DFT results

amorphous In-Ga-Zn-O (In:Ga:Zn = 3:2:1), Ga atom (bonded to 5 O; 2.49 Å from the defect) at an O vacancy holding two H (charge +2; as one H on metal and a hydroxyl; the missing O was bonded to 2 In and 2 Ga; nearest metals Ga at 1.7 Å, In at 2.3 Å, In at 2.4 Å, Ga at 2.6 Å and In at 3.5 Å) / LAK on r2SCAN geometries (remark: such values missed their lab check; a learned potential made the glass) / ⁷¹Ga quadrupolar coupling constant C_Q: -18.5 MHz